Calculated properties

Within HSE06 hybrid DFT, the B-In pair (BSi–InSi) in diamond cubic silicon in Fd-3m (energetically preferred configuration in each charge state) (remark: the spin is unsure) is found to have a lowest principal elastic dipole moment at charge 0 (positive sign: defect expands the lattice) of -8.0 eV, a middle principal value of the elastic dipole tensor P_ij at q = 0 (positive = expands the crystal) of 1.3 eV and a largest principal value of the elastic dipole tensor in charge state 0 (positive for lattice expansion) of 1.3 eV.

Within DD-r2SCAN, B on Al's site next to Si on Al's site in wurtzite AlN in P63mc (in its lowest form at each charge) (remark: not checked against measurements) is found to have a P_min (q = +1, E_F at VBM), lowest principal value of the elastic dipole tensor P_ij (P > 0 for expansion) of -21.5 eV, a second-largest principal value of the elastic dipole tensor P_ij at q = +1 with the Fermi level at the valence band edge (positive sign for expansion) of -14.9 eV and a P_max(q = +1, E_F = E_VBM), largest eigenvalue of the elastic dipole tensor (positive = expansion) of -7.1 eV.